Formula; Space group; Case; Method; Remark; top zone-centre optical mode [cm-1]
Sb2GaN2As; P3m1; using the In2GaN2As cell parameters; PBEsol; without LO-TO splitting; 477